Calculated properties

KS (P-62m) | PBE+D3 | calculated smallest direct gap: 1.817 eV